a-Si-Zr-Ca-Al-O-N (cation ratio Si:Zr:Ca:Al = 64:17:10:9, N/(N+O) = 0.28)
functional: r2SCAN+rVV10
remark: a learned potential made the glass; this method failed its lab check; its conductivities tend to be low
Allen–Feldman thermal conductivity κAF at T = 600 K: 1.05 W m-1 K-1

a-Hf-Si-O-N (cation ratio Hf:Si = 62:38, N/(N+O) = 0.5)
functional: r2SCAN+rVV10
remark: a learned potential made the glass; this method failed its lab check; its conductivities tend to be low
Allen–Feldman thermal conductivity κAF at T = 600 K: 0.798 W m-1 K-1

amorphous Sb52Sn12Te36
functional: r2SCAN+rVV10
remark: a learned potential made the glass; this method failed its lab check; its conductivities tend to be low
Allen–Feldman thermal conductivity κAF at T = 100 K: 0.173 W m-1 K-1
Allen–Feldman thermal conductivity κAF at T = 150 K: 0.180 W m-1 K-1
Allen–Feldman thermal conductivity κAF at T = 200 K: 0.183 W m-1 K-1
Allen–Feldman thermal conductivity κAF at T = 250 K: 0.184 W m-1 K-1
Allen–Feldman thermal conductivity κAF at T = 400 K: 0.186 W m-1 K-1
Allen–Feldman thermal conductivity κAF at T = 500 K: 0.186 W m-1 K-1

a-Zn0.6In0.24W0.16Ox
functional: r2SCAN+rVV10
remark: a learned potential made the glass; this method failed its lab check; its conductivities tend to be low
Allen–Feldman thermal conductivity κAF at T = 600 K: 0.793 W m-1 K-1

amorphous Ge36Sb18Si15Se31
functional: r2SCAN+rVV10
remark: a learned potential made the glass; this method failed its lab check; its conductivities tend to be low
Allen–Feldman thermal conductivity κAF at T = 600 K: 0.189 W m-1 K-1

a-Al-Mg-O-N (cation ratio Al:Mg = 80:20, N/(N+O) = 0.09)
functional: r2SCAN+rVV10
remark: a learned potential made the glass; this method failed its lab check; its conductivities tend to be low
Allen–Feldman thermal conductivity κAF at T = 100 K: 0.589 W m-1 K-1
Allen–Feldman thermal conductivity κAF at T = 150 K: 0.926 W m-1 K-1
Allen–Feldman thermal conductivity κAF at T = 200 K: 1.18 W m-1 K-1
Allen–Feldman thermal conductivity κAF at T = 250 K: 1.36 W m-1 K-1
Allen–Feldman thermal conductivity κAF at T = 400 K: 1.66 W m-1 K-1
Allen–Feldman thermal conductivity κAF at T = 500 K: 1.75 W m-1 K-1

amorphous titanium zirconium oxide (Zr/(Ti+Zr) = 0.32)
functional: r2SCAN+rVV10
remark: a learned potential made the glass; this method failed its lab check; its conductivities tend to be low
Allen–Feldman thermal conductivity κAF at T = 100 K: 0.491 W m-1 K-1
Allen–Feldman thermal conductivity κAF at T = 150 K: 0.723 W m-1 K-1
Allen–Feldman thermal conductivity κAF at T = 200 K: 0.892 W m-1 K-1
Allen–Feldman thermal conductivity κAF at T = 250 K: 1.01 W m-1 K-1
Allen–Feldman thermal conductivity κAF at T = 400 K: 1.21 W m-1 K-1
Allen–Feldman thermal conductivity κAF at T = 500 K: 1.27 W m-1 K-1

a-Sn0.58In0.24Mg0.18Ox
functional: r2SCAN+rVV10
remark: a learned potential made the glass; this method failed its lab check; its conductivities tend to be low
Allen–Feldman thermal conductivity κAF at T = 600 K: 0.965 W m-1 K-1

a-Ge–Te (26 at.% Ge and 74 at.% Te)
functional: r2SCAN+rVV10
remark: a learned potential made the glass; this method failed its lab check; its conductivities tend to be low
Allen–Feldman thermal conductivity κAF at T = 100 K: 0.122 W m-1 K-1
Allen–Feldman thermal conductivity κAF at T = 150 K: 0.126 W m-1 K-1
Allen–Feldman thermal conductivity κAF at T = 200 K: 0.127 W m-1 K-1
Allen–Feldman thermal conductivity κAF at T = 250 K: 0.128 W m-1 K-1
Allen–Feldman thermal conductivity κAF at T = 400 K: 0.129 W m-1 K-1
Allen–Feldman thermal conductivity κAF at T = 500 K: 0.129 W m-1 K-1

a-Ge–Si–Se (46 at.% Ge, 17 at.% Si and 37 at.% Se)
functional: r2SCAN+rVV10
remark: a learned potential made the glass; this method failed its lab check; its conductivities tend to be low
Allen–Feldman thermal conductivity κAF at T = 600 K: 0.237 W m-1 K-1

amorphous Zn54Ge30Mg9Ga7 oxide
functional: r2SCAN+rVV10
remark: a learned potential made the glass; this method failed its lab check; its conductivities tend to be low
Allen–Feldman thermal conductivity κAF at T = 100 K: 0.450 W m-1 K-1
Allen–Feldman thermal conductivity κAF at T = 150 K: 0.581 W m-1 K-1
Allen–Feldman thermal conductivity κAF at T = 200 K: 0.665 W m-1 K-1
Allen–Feldman thermal conductivity κAF at T = 250 K: 0.722 W m-1 K-1
Allen–Feldman thermal conductivity κAF at T = 400 K: 0.809 W m-1 K-1
Allen–Feldman thermal conductivity κAF at T = 500 K: 0.835 W m-1 K-1

amorphous indium gallium zinc oxide (In0.47Ga0.37Zn0.16O1.42)
functional: r2SCAN+rVV10
remark: a learned potential made the glass; this method failed its lab check; its conductivities tend to be low
Allen–Feldman thermal conductivity κAF at T = 100 K: 0.445 W m-1 K-1
Allen–Feldman thermal conductivity κAF at T = 150 K: 0.579 W m-1 K-1
Allen–Feldman thermal conductivity κAF at T = 200 K: 0.670 W m-1 K-1
Allen–Feldman thermal conductivity κAF at T = 250 K: 0.732 W m-1 K-1
Allen–Feldman thermal conductivity κAF at T = 400 K: 0.828 W m-1 K-1
Allen–Feldman thermal conductivity κAF at T = 500 K: 0.856 W m-1 K-1